{"compound": "SnGe3O8", "space_group": "Immm", "method": "r²SCAN0", "energy of mixing from GeO2 and SnO2 in the P42/mnm structure [meV/atom]": 45.87}
{"compound": "GeO8Sn3", "space_group": "#71", "method": "HSE06", "remark": "doubtful: it includes the strain energy of another functional's geometry", "energy of mixing from GeO2 and SnO2 in the P42/mnm structure [meV/atom]": 35.08}